First-principles data

## tetragonal TiIr2Ga (I4/mmm, tetragonal)
WC results
DOS within ~0.2 eV of E_F: 0.254 states/eV per atom
average Fermi velocity: 7.274 10⁵ m/s

## CdAg (I41/amd)
PBEsol results
remark: doubtful
average Fermi velocity: 12.86 10⁵ m/s

## trigonal CuAg (P-3m1, trigonal)
PBEsol results
intrinsic resistivity at 300 K: 3.1 μΩ·cm

## monoclinic Ca2TaNbO7 (Cm, monoclinic)
r2SCAN+D3(BJ) results
conduction-band effective mass: 3.02 mₑ

## monoclinic PoCl (C2/m, monoclinic), under biaxial strain of +0.75% in the (001) plane
HISS results
calculated min. direct gap: 1.275 eV

## Al3AsSb2 (Imm2), at 6 GPa
PBEsol results
V/N: 24.8 A^3/atom

## hexagonal Ti2CuAg3 (P-6m2, hexagonal)
HSE06 results
isotropic aggregate V_P: 4.547 km/s
S-wave velocity of the polycrystalline material: 2.208 km/s
elastic-constant Debye temperature T_D: 292.1 K

## CoMoCu (P4/nmm)
EAM (force field) results
compression modulus: 150 GPa

## triclinic Au2Tl2I3Br5 (P1, triclinic)
rVV10 results
V/N: 35.5 A^3/atom

## Fr2MoOCl5 (I4mm)
r2SCAN results
V/N: 31.8 A^3/atom

## Ti10CdIn (C2/m)
r2SCAN results
crystallographic density D_x: 5.506 g/cm3
mean nearest-neighbour (NN) spacing: 2.868 Å
length of lattice vector a: 8.358 Å
lattice constant b: 8.278 Å
c-axis lattice parameter: 6.499 Å
conventional unit cell angle β: 108.7 °

## orthorhombic perovskite BiInO3 (Pna21, orthorhombic), under biaxial strain of +1.5% in the (010) plane
r2SCAN results
calculated E_gap: 3.47 eV

## rhombohedral Li2Cd2PBi (R3m, rhombohedral)
PBEsol results
remark: without LO-TO splitting
highest phonon wavenumber at q = 0 (without LO–TO splitting): 302 cm^-1

## cubic VRuIrGa (F-43m, cubic), at 3 GPa
HSE06 results
DOS within ~0.2 eV of E_F: 0.507 states/eV per atom
electron spin polarization in an energy window around E_F: 96.13 %
maximum site-projected spin moment: 1.192 Bohr magnetons

## Cu6InSn (Fm-3m)
PBEsol results
remark: without LO-TO splitting
highest phonon wavenumber at q = 0 (without LO–TO splitting): 229 cm^-1

## cubic ZrTiMoLi (F-43m, cubic)
r2SCAN+D3(BJ)-ATM results
V/N: 16.8 A^3/atom